Relaxed structures from a DFT study of the etch step (*O)2SiF(OH) + HF(g) + HF(g) → (*O)2SiF2 + HF(g) + H2O(g) (HF replacing OH, with a second HF as the proton's relay) on α-quartz SiO2(0001) with 9.7 geminal silanols per nm²

They can include metastable forms, forms that only their symmetry keeps from distorting, and reference structures, such as a clean host or a free molecule. Many lattices were held, and may come from another functional. Learned potentials proposed many of the starting structures, and made any amorphous part.

A slab (3 F, 29 H, 83 O and 35 Si atoms), relaxed in r2SCAN+rVV10 with the first 56 atoms held:
150
Lattice="12.8783 0 0 -6.4392 11.153 0 0 0 25" pbc="T T F"
O 4.898 0.035 6
H 0.004 0.703 6.009
O 0.299 1.628 6
H 8.283 2.296 6.009
O 8.578 3.221 6
H 3.683 3.89 6.009
O 3.978 4.815 6
H -0.916 5.483 6.009
O -0.621 6.408 6
H 7.363 7.076 6.009
O 7.658 8.001 6
H 2.764 8.669 6.009
O 3.058 9.595 6
H -1.836 10.263 6.009
H 6.634 0.006 6.192
H 2.035 1.599 6.192
H 10.314 3.192 6.192
H 5.714 4.786 6.192
H 1.115 6.379 6.192
H -3.484 7.972 6.192
H 4.794 9.565 6.192
O 7.541 0.274 6.441
O 2.942 1.867 6.441
O -1.658 3.46 6.441
O 6.621 5.053 6.441
O 2.022 6.647 6.441
O -2.578 8.24 6.441
O 5.701 9.833 6.441
Si 4.106 0.968 7.098
Si -0.493 2.562 7.098
Si 7.786 4.155 7.098
Si 3.187 5.748 7.098
Si -1.413 7.341 7.098
Si 6.866 8.935 7.098
Si 2.267 10.528 7.098
O 9.677 0.513 7.697
O 5.077 2.107 7.697
O 0.478 3.7 7.697
O 8.757 5.293 7.697
O 4.157 6.887 7.697
O -0.442 8.48 7.697
O -5.042 10.073 7.697
O -0.869 1.538 8.291
O 7.41 3.131 8.291
O 2.81 4.724 8.291
O -1.789 6.317 8.291
O 6.49 7.911 8.291
O 1.891 9.504 8.291
O -2.709 11.097 8.291
Si 10.744 0.739 8.89
Si 6.144 2.333 8.89
Si 1.545 3.926 8.89
Si -3.054 5.519 8.89
Si 5.225 7.113 8.89
Si 0.625 8.706 8.89
Si -3.974 10.299 8.89
O 6.64 0.909 9.463
O 2.011 2.513 9.511
O 10.288 4.098 9.488
O 5.678 5.679 9.467
O 1.086 7.283 9.484
O -3.505 8.881 9.487
O 4.821 10.481 9.475
O 10.059 1.563 10.093
O 5.457 3.151 10.098
O 0.856 4.767 10.092
O 9.152 6.366 10.098
O 4.577 7.957 10.107
O -0.062 9.53 10.092
O -4.661 11.133 10.094
Si 1.721 1.467 10.714
Si 10.005 3.056 10.692
Si 5.404 4.652 10.682
Si 0.824 6.258 10.703
Si -3.766 7.861 10.714
Si 4.559 9.46 10.701
Si -0.108 11.033 10.669
O 4.859 0.105 11.281
O 8.526 3.232 11.324
O 3.089 9.699 11.33
O 0.258 1.668 11.374
O 3.949 4.844 11.357
O -0.603 6.474 11.434
O 7.683 8.08 11.432
O 7.442 0.087 11.822
O -1.745 3.298 11.825
O 6.549 4.9 11.795
O 1.979 6.508 11.806
O -2.601 8.11 11.812
O 5.688 9.699 11.837
O 2.844 1.68 11.862
Si 7.834 4.177 12.436
Si 2.346 10.603 12.442
Si 4.154 0.953 12.46
Si -0.458 2.59 12.496
Si 3.261 5.798 12.467
Si -1.331 7.427 12.52
Si 6.974 9.023 12.555
O 8.952 5.241 12.908
O 9.767 0.614 12.956
O 5.212 2.044 13.01
O 0.621 3.683 13.001
O 4.348 6.868 12.971
O -0.29 8.511 13.101
O -4.823 10.038 13.149
O 3.757 0.004 13.696
O 1.965 9.702 13.73
O -0.932 1.778 13.804
O 7.369 3.377 13.758
O 2.785 4.978 13.778
O -1.861 6.607 13.82
O 6.464 8.15 13.822
Si -3.094 5.648 14.227
Si 10.668 0.906 14.282
Si 6.137 2.457 14.272
Si 1.53 4.092 14.274
Si 5.23 7.224 14.285
Si 0.738 8.839 14.314
Si -3.992 10.599 14.484
F 1.254 0.421 14.957
O 6.919 1.256 15.019
O 6.013 5.967 14.961
O 1.426 7.552 15.008
H -4.096 8.023 14.966
O 4.811 10.759 15.005
O 2.275 2.883 15.055
O -2.4 4.46 15.059
H 7.788 6.277 15.123
O 8.732 6.57 15.118
H 0.999 6.676 15.148
H 4.388 9.895 15.145
H 6.571 0.36 15.214
H 10.116 3.545 15.17
H 5.602 5.098 15.164
O -3.815 9.006 15.196
H 8.823 1.676 15.289
O 9.775 1.887 15.252
H 1.796 2.073 15.293
H 4.268 3.18 15.292
O 5.222 3.377 15.271
H -0.362 4.819 15.258
O 0.593 5.015 15.254
H 3.32 7.805 15.298
O 4.269 8.035 15.321
O 0.003 9.808 15.403
H -3.257 8.946 16.001
F -3.211 11.101 16.002
H -0.59 9.458 16.086
H -2.443 10.26 16.814
F -2.051 9.415 17.148

A slab (3 F, 29 H, 83 O and 35 Si atoms), relaxed in r2SCAN+rVV10 with the first 56 atoms held:
150
Lattice="12.8783 0 0 -6.4392 11.153 0 0 0 25" pbc="T T F"
O 4.898 0.035 6
H 0.004 0.703 6.009
O 0.299 1.628 6
H 8.283 2.296 6.009
O 8.578 3.221 6
H 3.683 3.89 6.009
O 3.978 4.815 6
H -0.916 5.483 6.009
O -0.621 6.408 6
H 7.363 7.076 6.009
O 7.658 8.001 6
H 2.764 8.669 6.009
O 3.058 9.595 6
H -1.836 10.263 6.009
H 6.634 0.006 6.192
H 2.035 1.599 6.192
H 10.314 3.192 6.192
H 5.714 4.786 6.192
H 1.115 6.379 6.192
H -3.484 7.972 6.192
H 4.794 9.565 6.192
O 7.541 0.274 6.441
O 2.942 1.867 6.441
O -1.658 3.46 6.441
O 6.621 5.053 6.441
O 2.022 6.647 6.441
O -2.578 8.24 6.441
O 5.701 9.833 6.441
Si 4.106 0.968 7.098
Si -0.493 2.562 7.098
Si 7.786 4.155 7.098
Si 3.187 5.748 7.098
Si -1.413 7.341 7.098
Si 6.866 8.935 7.098
Si 2.267 10.528 7.098
O 9.677 0.513 7.697
O 5.077 2.107 7.697
O 0.478 3.7 7.697
O 8.757 5.293 7.697
O 4.157 6.887 7.697
O -0.442 8.48 7.697
O -5.042 10.073 7.697
O -0.869 1.538 8.291
O 7.41 3.131 8.291
O 2.81 4.724 8.291
O -1.789 6.317 8.291
O 6.49 7.911 8.291
O 1.891 9.504 8.291
O -2.709 11.097 8.291
Si 10.744 0.739 8.89
Si 6.144 2.333 8.89
Si 1.545 3.926 8.89
Si -3.054 5.519 8.89
Si 5.225 7.113 8.89
Si 0.625 8.706 8.89
Si -3.974 10.299 8.89
O 6.616 0.905 9.47
O 2.025 2.518 9.515
O 10.292 4.098 9.484
O 5.677 5.683 9.476
O 1.09 7.275 9.459
O -3.52 8.876 9.491
O 4.81 10.474 9.467
O 10.082 1.569 10.104
O 5.46 3.157 10.1
O 0.862 4.759 10.095
O 9.141 6.354 10.094
O 4.559 7.954 10.099
O -0.047 9.529 10.101
O -4.64 11.143 10.104
Si 1.773 1.479 10.731
Si 10.055 3.066 10.708
Si 5.418 4.656 10.695
Si 0.823 6.257 10.681
Si -3.781 7.845 10.708
Si 4.544 9.455 10.692
Si -0.081 11.029 10.686
O 3.09 9.699 11.348
O 4.914 0.066 11.378
O 0.339 1.693 11.442
O 8.593 3.244 11.382
O 3.976 4.86 11.398
O -0.622 6.461 11.374
O 7.655 8.034 11.413
O 7.489 0.126 11.806
O 2.945 1.685 11.835
O -1.657 3.331 11.795
O 6.584 4.898 11.785
O 1.978 6.525 11.778
O -2.621 8.092 11.809
O 5.684 9.688 11.816
Si 4.235 0.999 12.503
Si -0.395 2.637 12.536
Si 7.877 4.216 12.455
Si 3.268 5.855 12.463
Si -1.325 7.411 12.476
Si 6.94 8.971 12.528
Si 2.374 10.632 12.453
O 8.971 5.306 12.917
O 4.345 6.949 12.943
O 9.807 0.63 12.965
O 5.301 2.088 13.027
O -0.247 8.501 12.975
O 0.676 3.726 13.072
O -4.83 9.974 13.099
O 1.949 9.759 13.746
O 3.846 0.11 13.823
O -0.951 1.869 13.834
O 7.407 3.457 13.803
O 2.787 5.115 13.816
O -1.792 6.593 13.793
O 6.448 8.17 13.837
F 1.527 0.965 14.105
Si -3.053 5.682 14.237
Si 10.69 0.947 14.298
Si 6.18 2.538 14.316
Si 1.531 4.245 14.347
Si 5.191 7.266 14.294
Si 0.646 8.949 14.253
Si -4.067 10.719 14.312
H -1.146 10.186 14.644
H -3.748 8.191 14.825
O -3.265 9.077 14.836
O -2.368 4.473 15.048
O 5.952 6.014 14.984
O 4.898 10.806 14.987
O 6.955 1.356 15.104
H 1.917 2.208 15.121
O 8.841 6.642 15.145
O 1.285 7.775 15.15
O -0.324 9.963 15.115
H 6.613 0.447 15.245
H 10.134 3.571 15.184
H 5.548 5.144 15.188
O 0.559 5.214 15.238
H 7.891 6.406 15.162
H 4.465 9.952 15.162
H 8.819 1.68 15.316
O 9.775 1.881 15.288
O 2.25 3.113 15.262
H 4.254 3.266 15.292
O 5.216 3.437 15.283
H -0.382 4.963 15.265
H 0.885 6.881 15.258
H 3.277 7.927 15.292
O 4.234 8.111 15.308
H -2.884 9.118 15.743
F -4.316 10.886 15.925
H -3.385 10.212 17.247
F -2.714 9.578 17.408

A slab (3 F, 29 H, 83 O and 35 Si atoms), relaxed in r2SCAN+rVV10 with the first 56 atoms held:
150
Lattice="12.8783 0 0 -6.4392 11.153 0 0 0 25" pbc="T T F"
O 4.898 0.035 6
H 0.004 0.703 6.009
O 0.299 1.628 6
H 8.283 2.296 6.009
O 8.578 3.221 6
H 3.683 3.89 6.009
O 3.978 4.815 6
H -0.916 5.483 6.009
O -0.621 6.408 6
H 7.363 7.076 6.009
O 7.658 8.001 6
H 2.764 8.669 6.009
O 3.058 9.595 6
H -1.836 10.263 6.009
H 6.634 0.006 6.192
H 2.035 1.599 6.192
H 10.314 3.192 6.192
H 5.714 4.786 6.192
H 1.115 6.379 6.192
H -3.484 7.972 6.192
H 4.794 9.565 6.192
O 7.541 0.274 6.441
O 2.942 1.867 6.441
O -1.658 3.46 6.441
O 6.621 5.053 6.441
O 2.022 6.647 6.441
O -2.578 8.24 6.441
O 5.701 9.833 6.441
Si 4.106 0.968 7.098
Si -0.493 2.562 7.098
Si 7.786 4.155 7.098
Si 3.187 5.748 7.098
Si -1.413 7.341 7.098
Si 6.866 8.935 7.098
Si 2.267 10.528 7.098
O 9.677 0.513 7.697
O 5.077 2.107 7.697
O 0.478 3.7 7.697
O 8.757 5.293 7.697
O 4.157 6.887 7.697
O -0.442 8.48 7.697
O -5.042 10.073 7.697
O -0.869 1.538 8.291
O 7.41 3.131 8.291
O 2.81 4.724 8.291
O -1.789 6.317 8.291
O 6.49 7.911 8.291
O 1.891 9.504 8.291
O -2.709 11.097 8.291
Si 10.744 0.739 8.89
Si 6.144 2.333 8.89
Si 1.545 3.926 8.89
Si -3.054 5.519 8.89
Si 5.225 7.113 8.89
Si 0.625 8.706 8.89
Si -3.974 10.299 8.89
O 6.639 0.911 9.467
O 2.033 2.515 9.501
O 10.298 4.103 9.494
O 5.7 5.691 9.484
O 1.088 7.289 9.5
O -3.49 8.886 9.492
O 4.796 10.468 9.46
O 10.055 1.568 10.089
O 5.468 3.156 10.101
O 0.855 4.767 10.092
O 9.149 6.37 10.099
O 4.526 7.939 10.086
O -0.064 9.538 10.09
O -4.655 11.134 10.094
Si 1.731 1.474 10.7
Si 10.01 3.061 10.697
Si 5.417 4.656 10.692
Si 0.821 6.256 10.716
Si -3.761 7.864 10.715
Si 4.468 9.442 10.663
Si -0.108 11.037 10.674
O 4.857 0.117 11.289
O 0.261 1.682 11.331
O 8.544 3.276 11.341
O 3.953 4.843 11.345
O 2.996 9.686 11.272
O -0.611 6.481 11.433
O 7.674 8.126 11.402
O 7.425 0.108 11.841
O -1.745 3.278 11.838
O 6.546 4.895 11.825
O 1.976 6.481 11.827
O -2.62 8.102 11.84
O 5.571 9.658 11.821
O 2.844 1.68 11.864
Si 2.323 10.585 12.439
Si 4.169 0.983 12.461
Si -0.445 2.575 12.482
Si 7.843 4.194 12.473
Si 3.266 5.771 12.478
Si -1.341 7.411 12.545
Si 6.876 9.015 12.496
O 9.805 0.554 12.932
O 5.215 2.053 13.044
O 0.624 3.674 12.986
O 8.914 5.286 12.99
O 4.358 6.832 12.995
O -5.044 10.218 13.026
O -0.305 8.506 13.113
O 3.755 0.019 13.707
O 1.961 9.679 13.721
O -0.855 1.683 13.763
O 7.404 3.332 13.764
O 2.814 4.905 13.769
O -1.845 6.564 13.829
O 6.479 8.142 13.789
Si 10.741 0.809 14.242
Si -3.989 10.403 14.208
Si 6.182 2.418 14.298
Si 1.546 4.038 14.264
Si -2.997 5.521 14.269
Si 5.27 7.193 14.291
Si 0.733 8.822 14.33
O -2.134 4.265 14.815
F -3.554 8.996 14.785
O 4.937 10.651 14.903
O 6.949 1.188 15.001
O 2.286 2.768 14.969
O 6.077 5.951 14.958
O 1.461 7.512 14.954
H 10.328 3.418 15.099
H 4.494 9.818 15.142
H 6.599 0.296 15.237
H 5.665 5.091 15.185
H 1.018 6.664 15.165
H 8.914 1.576 15.292
O 9.873 1.753 15.264
H 4.331 3.16 15.319
O 5.287 3.337 15.319
H -0.322 4.728 15.262
O 0.637 4.92 15.293
H 7.973 6.136 15.333
H 3.36 7.787 15.294
O 4.313 7.997 15.339
F 1.813 0.023 15.428
H 1.78 2.076 15.409
O 0.015 9.758 15.44
O 8.941 6.102 15.481
H -0.623 9.329 16.083
H -2.575 8.638 16.383
H -3.268 6.119 16.919
O -1.801 8.677 16.957
H -1.827 7.831 17.432
F -2.696 6.187 17.686

A slab (3 F, 29 H, 83 O and 35 Si atoms), relaxed in r2SCAN+rVV10 with the first 56 atoms held:
150
Lattice="12.8783 0 0 -6.4392 11.153 0 0 0 25" pbc="T T F"
O 4.898 0.035 6
H 0.004 0.703 6.009
O 0.299 1.628 6
H 8.283 2.296 6.009
O 8.578 3.221 6
H 3.683 3.89 6.009
O 3.978 4.815 6
H -0.916 5.483 6.009
O -0.621 6.408 6
H 7.363 7.076 6.009
O 7.658 8.001 6
H 2.764 8.669 6.009
O 3.058 9.595 6
H -1.836 10.263 6.009
H 6.634 0.006 6.192
H 2.035 1.599 6.192
H 10.314 3.192 6.192
H 5.714 4.786 6.192
H 1.115 6.379 6.192
H -3.484 7.972 6.192
H 4.794 9.565 6.192
O 7.541 0.274 6.441
O 2.942 1.867 6.441
O -1.658 3.46 6.441
O 6.621 5.053 6.441
O 2.022 6.647 6.441
O -2.578 8.24 6.441
O 5.701 9.833 6.441
Si 4.106 0.968 7.098
Si -0.493 2.562 7.098
Si 7.786 4.155 7.098
Si 3.187 5.748 7.098
Si -1.413 7.341 7.098
Si 6.866 8.935 7.098
Si 2.267 10.528 7.098
O 9.677 0.513 7.697
O 5.077 2.107 7.697
O 0.478 3.7 7.697
O 8.757 5.293 7.697
O 4.157 6.887 7.697
O -0.442 8.48 7.697
O -5.042 10.073 7.697
O -0.869 1.538 8.291
O 7.41 3.131 8.291
O 2.81 4.724 8.291
O -1.789 6.317 8.291
O 6.49 7.911 8.291
O 1.891 9.504 8.291
O -2.709 11.097 8.291
Si 10.744 0.739 8.89
Si 6.144 2.333 8.89
Si 1.545 3.926 8.89
Si -3.054 5.519 8.89
Si 5.225 7.113 8.89
Si 0.625 8.706 8.89
Si -3.974 10.299 8.89
O 6.642 0.913 9.47
O 2.035 2.519 9.51
O 10.299 4.103 9.494
O 5.692 5.686 9.472
O 1.085 7.288 9.5
O -3.495 8.884 9.491
O 4.803 10.469 9.457
O 10.053 1.566 10.089
O 5.467 3.156 10.102
O 0.849 4.768 10.088
O 9.144 6.368 10.097
O 4.537 7.94 10.091
O -0.061 9.539 10.09
O -4.651 11.135 10.095
Si 1.738 1.472 10.708
Si 10.008 3.059 10.696
Si 5.416 4.658 10.687
Si 0.813 6.256 10.715
Si -3.767 7.862 10.714
Si 4.483 9.445 10.664
Si -0.103 11.037 10.677
O 4.863 0.116 11.293
O 0.266 1.675 11.338
O 8.541 3.272 11.337
O 3.009 9.688 11.269
O 3.957 4.845 11.352
O -0.617 6.483 11.435
O 7.669 8.12 11.403
O 7.433 0.103 11.844
O -1.746 3.272 11.836
O 6.554 4.915 11.805
O 1.967 6.478 11.828
O -2.626 8.1 11.838
O 5.585 9.671 11.821
O 2.852 1.674 11.873
Si 2.332 10.579 12.438
Si 4.177 0.975 12.472
Si -0.445 2.574 12.482
Si 7.849 4.213 12.456
Si 3.259 5.774 12.478
Si -1.35 7.411 12.547
Si 6.887 9.021 12.5
O 9.81 0.547 12.94
O 0.625 3.676 12.978
O 8.936 5.294 12.96
O 4.338 6.851 12.991
O -5.018 10.205 13.035
O 5.227 2.046 13.051
O -0.319 8.513 13.113
O 3.777 0.006 13.715
O 1.971 9.657 13.71
O -0.857 1.693 13.771
O 7.395 3.381 13.76
O 2.81 4.914 13.775
O -1.844 6.57 13.838
O 6.466 8.151 13.791
Si -3.948 10.354 14.22
Si 10.737 0.824 14.252
Si 6.192 2.444 14.295
Si 1.54 4.041 14.261
Si -3.014 5.54 14.269
Si 5.25 7.21 14.285
Si 0.716 8.841 14.322
F -3.517 8.932 14.735
O -2.155 4.288 14.833
O 4.925 10.678 14.943
O 6.997 1.245 15.009
O 2.274 2.772 14.973
O 6.043 5.961 14.953
O 1.405 7.544 15.007
H 10.308 3.432 15.096
H 4.486 9.834 15.15
H 6.676 0.328 15.197
H -0.343 4.734 15.224
H 5.635 5.097 15.17
H 0.974 6.68 15.168
H 8.895 1.609 15.266
O 9.858 1.779 15.256
H 4.327 3.153 15.313
O 5.279 3.347 15.316
O 0.617 4.926 15.278
H 7.93 6.154 15.251
H 3.344 7.809 15.3
O 4.297 8.02 15.334
H 1.77 2.046 15.358
O 8.89 6.131 15.44
O 0.031 9.859 15.382
F -4.596 11.123 15.438
H -0.758 9.676 15.945
H -3.376 7.083 16.694
F -2.033 9.766 16.913
H -2.426 8.869 17.113
O -2.886 7.554 17.413
H -3.422 7.488 18.208

A slab (3 F, 29 H, 83 O and 35 Si atoms), relaxed in r2SCAN+rVV10 with the first 56 atoms held:
150
Lattice="12.8783 0 0 -6.4392 11.153 0 0 0 25" pbc="T T F"
O 4.898 0.035 6
H 0.004 0.703 6.009
O 0.299 1.628 6
H 8.283 2.296 6.009
O 8.578 3.221 6
H 3.683 3.89 6.009
O 3.978 4.815 6
H -0.916 5.483 6.009
O -0.621 6.408 6
H 7.363 7.076 6.009
O 7.658 8.001 6
H 2.764 8.669 6.009
O 3.058 9.595 6
H -1.836 10.263 6.009
H 6.634 0.006 6.192
H 2.035 1.599 6.192
H 10.314 3.192 6.192
H 5.714 4.786 6.192
H 1.115 6.379 6.192
H -3.484 7.972 6.192
H 4.794 9.565 6.192
O 7.541 0.274 6.441
O 2.942 1.867 6.441
O -1.658 3.46 6.441
O 6.621 5.053 6.441
O 2.022 6.647 6.441
O -2.578 8.24 6.441
O 5.701 9.833 6.441
Si 4.106 0.968 7.098
Si -0.493 2.562 7.098
Si 7.786 4.155 7.098
Si 3.187 5.748 7.098
Si -1.413 7.341 7.098
Si 6.866 8.935 7.098
Si 2.267 10.528 7.098
O 9.677 0.513 7.697
O 5.077 2.107 7.697
O 0.478 3.7 7.697
O 8.757 5.293 7.697
O 4.157 6.887 7.697
O -0.442 8.48 7.697
O -5.042 10.073 7.697
O -0.869 1.538 8.291
O 7.41 3.131 8.291
O 2.81 4.724 8.291
O -1.789 6.317 8.291
O 6.49 7.911 8.291
O 1.891 9.504 8.291
O -2.709 11.097 8.291
Si 10.744 0.739 8.89
Si 6.144 2.333 8.89
Si 1.545 3.926 8.89
Si -3.054 5.519 8.89
Si 5.225 7.113 8.89
Si 0.625 8.706 8.89
Si -3.974 10.299 8.89
O 6.635 0.912 9.471
O 2.03 2.513 9.495
O 10.304 4.104 9.495
O 5.697 5.688 9.477
O 1.079 7.285 9.498
O -3.491 8.884 9.487
O 4.793 10.468 9.462
O 10.06 1.568 10.092
O 5.464 3.157 10.098
O 0.859 4.766 10.096
O 9.146 6.367 10.097
O 4.537 7.941 10.091
O -0.062 9.538 10.091
O -4.653 11.134 10.093
Si 1.736 1.473 10.699
Si 10.019 3.061 10.698
Si 5.416 4.656 10.687
Si 0.822 6.256 10.717
Si -3.763 7.863 10.711
Si 4.491 9.444 10.674
Si -0.109 11.036 10.679
O 4.86 0.111 11.304
O 0.266 1.68 11.331
O 8.551 3.271 11.34
O 3.956 4.849 11.349
O 3.021 9.68 11.296
O 7.676 8.118 11.402
O -0.605 6.471 11.451
O 7.434 0.102 11.838
O -1.735 3.279 11.841
O 6.551 4.898 11.814
O 1.983 6.497 11.819
O -2.612 8.097 11.826
O 5.604 9.677 11.817
O 2.853 1.693 11.853
Si 2.329 10.585 12.444
Si 4.171 0.994 12.467
Si -0.436 2.571 12.485
Si 7.845 4.196 12.46
Si 3.272 5.79 12.473
Si -1.347 7.409 12.547
Si 6.91 9.031 12.502
O 9.8 0.558 12.949
O 5.233 2.077 13.012
O 0.642 3.66 12.994
O 8.923 5.289 12.97
O 4.365 6.852 12.985
O -4.986 10.206 13.024
O -0.309 8.502 13.119
O 3.765 0.072 13.734
O 1.951 9.686 13.731
O -0.854 1.684 13.766
O 7.41 3.353 13.766
O 2.813 4.946 13.774
O -1.852 6.568 13.84
O 6.481 8.162 13.788
Si 10.744 0.816 14.253
Si 6.174 2.444 14.281
Si 1.563 4.05 14.265
Si -2.997 5.51 14.251
Si 5.278 7.211 14.28
Si 0.734 8.812 14.325
Si -3.965 10.407 14.251
O -2.133 4.269 14.82
O 6.089 5.963 14.94
O -3.578 8.996 14.896
O 4.925 10.663 14.93
O 6.942 1.216 14.994
O 2.329 2.817 14.993
O 1.444 7.514 14.981
H 10.335 3.412 15.091
H 1.018 6.643 15.142
H 6.574 0.339 15.233
H -0.321 4.734 15.232
H 5.673 5.105 15.169
H 4.491 9.82 15.15
F 1.768 0.182 15.343
H 8.919 1.608 15.29
O 9.879 1.777 15.268
H 1.88 2.01 15.28
H 4.313 3.183 15.289
O 5.271 3.358 15.297
O 0.634 4.942 15.274
H 7.93 6.136 15.282
H 3.368 7.778 15.301
O 4.317 8 15.337
O 0.008 9.757 15.441
O 8.893 6.036 15.464
H -2.998 8.962 15.675
H -0.58 9.342 16.093
H -3.483 6.367 16.717
F -1.946 8.697 17.025
H -2.332 7.833 17.319
F -2.999 6.635 17.569

A slab (3 F, 29 H, 83 O and 35 Si atoms), relaxed in r2SCAN+rVV10 with the first 56 atoms held:
150
Lattice="12.8783 0 0 -6.4392 11.153 0 0 0 25" pbc="T T F"
O 4.898 0.035 6
H 0.004 0.703 6.009
O 0.299 1.628 6
H 8.283 2.296 6.009
O 8.578 3.221 6
H 3.683 3.89 6.009
O 3.978 4.815 6
H -0.916 5.483 6.009
O -0.621 6.408 6
H 7.363 7.076 6.009
O 7.658 8.001 6
H 2.764 8.669 6.009
O 3.058 9.595 6
H -1.836 10.263 6.009
H 6.634 0.006 6.192
H 2.035 1.599 6.192
H 10.314 3.192 6.192
H 5.714 4.786 6.192
H 1.115 6.379 6.192
H -3.484 7.972 6.192
H 4.794 9.565 6.192
O 7.541 0.274 6.441
O 2.942 1.867 6.441
O -1.658 3.46 6.441
O 6.621 5.053 6.441
O 2.022 6.647 6.441
O -2.578 8.24 6.441
O 5.701 9.833 6.441
Si 4.106 0.968 7.098
Si -0.493 2.562 7.098
Si 7.786 4.155 7.098
Si 3.187 5.748 7.098
Si -1.413 7.341 7.098
Si 6.866 8.935 7.098
Si 2.267 10.528 7.098
O 9.677 0.513 7.697
O 5.077 2.107 7.697
O 0.478 3.7 7.697
O 8.757 5.293 7.697
O 4.157 6.887 7.697
O -0.442 8.48 7.697
O -5.042 10.073 7.697
O -0.869 1.538 8.291
O 7.41 3.131 8.291
O 2.81 4.724 8.291
O -1.789 6.317 8.291
O 6.49 7.911 8.291
O 1.891 9.504 8.291
O -2.709 11.097 8.291
Si 10.744 0.739 8.89
Si 6.144 2.333 8.89
Si 1.545 3.926 8.89
Si -3.054 5.519 8.89
Si 5.225 7.113 8.89
Si 0.625 8.706 8.89
Si -3.974 10.299 8.89
O 6.64 0.911 9.464
O 2.032 2.514 9.498
O 10.299 4.103 9.495
O 5.695 5.687 9.475
O 1.06 7.283 9.508
O -3.495 8.879 9.475
O 4.803 10.471 9.463
O 10.059 1.567 10.092
O 5.462 3.155 10.098
O 0.853 4.762 10.095
O 9.155 6.368 10.101
O 4.546 7.946 10.094
O -0.059 9.54 10.091
O -4.65 11.132 10.097
Si 1.74 1.473 10.703
Si 10.016 3.059 10.699
Si 5.413 4.655 10.686
Si 0.815 6.247 10.725
Si -3.755 7.867 10.705
Si 4.509 9.449 10.679
Si -0.102 11.04 10.675
O 4.868 0.115 11.298
O 0.272 1.686 11.338
O 8.545 3.26 11.337
O 3.954 4.851 11.346
O 3.042 9.691 11.305
O 7.694 8.112 11.416
O -0.611 6.437 11.479
O 7.446 0.111 11.827
O -1.737 3.281 11.839
O 6.55 4.894 11.811
O 1.979 6.493 11.82
O -2.588 8.125 11.802
O 5.631 9.681 11.817
O 2.856 1.685 11.859
Si 2.341 10.602 12.444
Si 4.176 0.987 12.468
Si -0.433 2.583 12.486
Si 7.842 4.188 12.457
Si 3.271 5.789 12.474
Si -1.34 7.419 12.538
Si 6.926 9.027 12.516
O 9.806 0.581 12.948
O 5.231 2.074 13.015
O 0.635 3.684 12.992
O 8.929 5.279 12.951
O 4.359 6.86 12.978
O -0.29 8.496 13.111
O -4.952 10.176 13.056
O 3.788 0.046 13.727
O 1.957 9.707 13.729
O -0.847 1.703 13.772
O 7.404 3.356 13.768
O 2.82 4.939 13.773
O 6.483 8.15 13.792
O -1.948 6.678 13.86
Si 10.744 0.841 14.255
Si 6.171 2.443 14.285
Si 1.559 4.06 14.268
Si -3.044 5.547 14.262
Si 5.264 7.215 14.28
Si 0.747 8.825 14.326
Si -3.927 10.389 14.287
H -2.896 8.419 14.712
O -2.142 4.337 14.833
O 6.058 5.956 14.938
O 4.915 10.685 14.937
O 6.938 1.216 14.998
O 2.312 2.81 14.984
O 1.484 7.531 14.959
H 10.343 3.466 15.088
O -3.498 9.069 15.093
H 6.566 0.342 15.245
H 5.64 5.099 15.168
H 7.847 6.112 15.233
H 1.033 6.696 15.208
H 4.483 9.84 15.152
H 8.929 1.641 15.302
O 9.886 1.819 15.259
H 1.847 2.025 15.301
H 4.307 3.175 15.296
O 5.264 3.356 15.298
H -0.311 4.77 15.265
O 0.648 4.959 15.283
H 3.357 7.799 15.295
O 4.309 8.018 15.328
F 1.783 0.146 15.366
O 8.815 6.101 15.423
O -0.01 9.758 15.428
H -0.532 9.266 16.088
H -3.674 6.672 16.731
F -1.095 7.76 16.779
H -1.959 7.533 17.153
F -3.292 7.046 17.557
